Within DFT (PBEsol), CuHf4Rh [P4/mmm, no. 123] is found to have a lowest ω_opt(Γ) (< 0 if imaginary) of 57.00 cm⁻¹, an e-ph resistivity at 300 K (I ∥ ab) of 20.03 μΩ·cm, a phonon resistivity ρph parallel to c at T = 300 K of 42.19 μΩ·cm, an electron-phonon interaction constant lambda of 0.294 and an electron mean free path at 300 K of 7.230 nm.

Within SG4, aluminum phosphide (AlP) [P4_2/mnm, no. 136] (+3% equibiaxial strain in (100)) is found to have a lowest ω_opt(Γ) (< 0 if imaginary) of 56.00 cm⁻¹.

Within PET-MAD-S 1.6 (machine-learned potential), WAg2Cu [Pmmm] is found to have a lowest ω_opt(Γ) (< 0 if imaginary) of 46.12 cm⁻¹.

Within SG4, AuLiO4Sr2 [P4/mmm, no. 123] is found to have a lowest ω_opt(Γ) (< 0 if imaginary) of 99.30 cm⁻¹.

Within DFT (r2SCAN), LaSc2AlN4 [Pmmm] is found to have a lowest ω_opt(Γ) (< 0 if imaginary) of -296.1 cm⁻¹.

Within PET-OMat-S (machine-learned potential), AsBaK [P6_3/mmc, no. 194] is found to have a lowest ω_opt(Γ) (< 0 if imaginary) of 57.96 cm⁻¹.

Within PET-MAD-S 1.6+D3(BJ) (machine-learned potential), NaLi2Zr3Rh3Sn3 [Imm2] (at 12 GPa) is found to have a lowest ω_opt(Γ) (< 0 if imaginary) of 90.06 cm⁻¹.

Within PET-MAD-S 1.6 (machine-learned potential), Pb3SSe3Sn [Cm, no. 8] is found to have a lowest ω_opt(Γ) (< 0 if imaginary) of 32.86 cm⁻¹.

ordered MgSe0.5Te0.5 [P3m1, no. 156] was studied in DFT (r2SCAN), where its lowest ω_opt(Γ) (< 0 if imaginary) equals 50.97 cm⁻¹, its orientationally averaged electronic relative permittivity εr,∞ equals 4.659, its n_avg (long-wavelength limit, mean over directions) equals 2.158 and its signed birefringence (nε − nω) equals 0.024.

Within DFT (r2SCAN), GaGeIO6 [P312] (remark: doubtful: two programs disagree under PBEsol) is found to have a lowest ω_opt(Γ) (< 0 if imaginary) of -80.15 cm⁻¹.

Within PET-OMat-S (machine-learned potential), NbRu7 [Cmm2, no. 35] is found to have a lowest ω_opt(Γ) (< 0 if imaginary) of 110.8 cm⁻¹.

CdMgSTe [P3m1, no. 156] (uniaxial strain ε = +0.5% along [0001]) was studied in DFT (PBEsol), where its lowest ω_opt(Γ) (< 0 if imaginary) equals 38.12 cm⁻¹.